Crystal & Symmetry & Functional & Remark & Highest optical phonon frequency at Γ [cm⁻¹] \\
\hline
Mn$_{4}$ZnGaC$_{2}$ & P-6m2, #187 & r²SCAN & doubtful; without LO-TO splitting & 617 \\
CuAlGe & F-43m, #216 & GGA-PBEsol & without LO-TO splitting & 250 \\
La$_{2}$Mo$_{2}$C$_{3}$ & C2/m, #12 & GGA-PBEsol & without LO-TO splitting & 638 \\
In$_{2}$GaAl$_{2}$As$_{5}$ & Imm2, #44 & GGA-PBEsol & without LO-TO splitting & 365 \\
AuAg3In8 & Pm-3m & SevenNet-0 (machine-learned potential) & without LO-TO splitting & 128 \\
SrCuNiP$_{2}$ & I-4m2, #119 & GGA-PBEsol & without LO-TO splitting & 315 \\
W2S3Te & P2/m & PET-OMat-S+D3(BJ) (machine-learned potential) & without LO-TO splitting & 422 \\
HfTa$_{3}$C$_{2}$As$_{2}$ & P3m1, #156 & PET-OMat-S (machine-learned potential) & without LO-TO splitting & 616 \\